compound	space group	case	method	result
YAlN2	I41/amd, No. 141	-	GGA-PBE	lattice constant a 4.738 Å; lattice constant c 8.581 Å; density 4.963 g/cm³; mean distance to the nearest neighbour 2.046 Å
LiCuCl2	R-3m, No. 166	at a pressure of 12 GPa	r²SCAN	lattice constant a 3.428 Å; lattice constant c 16.52 Å; density 4.188 g/cm³; mean distance to the nearest neighbour 2.403 Å; shortest distance from Cl to its first shell of neighbours 2.394 Å; longest distance from Cl to its first shell of neighbours 2.428 Å
PdNiSi2	Pmn21, No. 31	-4.5% uniaxial deformation along [010]	GGA-PBE	lattice constant a 3.516 Å; lattice constant b 5.191 Å; lattice constant c 5.922 Å; density 6.800 g/cm³; mean distance to the nearest neighbour 2.353 Å; shortest distance from Ni to its first shell of neighbours 2.369 Å
TaMoS4	P-6m2, No. 187	-	PBE+D3(BJ)	lattice constant a 3.228 Å; lattice constant c 11.99 Å; density 6.216 g/cm³; mean distance to the nearest neighbour 2.434 Å